Computed values

With DFT-r2SCAN, we obtain for Ba3In2Si2 [Immm] (remark: metallic, and in good metals electrons carry most of the heat) a K/μ of 1.62, a longitudinal elastic wave velocity (vl) of 3.66 km/s, a shear-wave speed cs of 2.13 km/s, a Debye-averaged speed of sound of 2.36 km/s, a ΘD of 217 K and a κ_min of 0.42 W/(m·K).